## O vacancy with added H and OH near the interface of GeO2 on Ge(001), 0.4 Å into the amorphous GeO2 from interface 1
r²SCAN results
remark: one site in one model; a lower structure may be missing; not checked against measurements
binding energy (positive if bound) relative to a free H atom and a free OH radical (charge +2 before and after): 6.53 eV
binding energy (positive if bound) relative to a free H atom and a free OH radical (charge +1 before and after): 5.57 eV
binding energy (positive if bound) relative to a free H atom and a free OH radical (charge 0 before and after): 6.24 eV
binding energy (positive if bound) relative to a free H atom and a free OH radical (Fermi level at the VBM of Ge): 6.24 eV
binding energy (positive if bound) relative to a free H atom and a free OH radical (Fermi level at mid-gap of Ge): 6.24 eV
binding energy (positive if bound) relative to a free H atom and a free OH radical (Fermi level at the CBM of Ge): 6.24 eV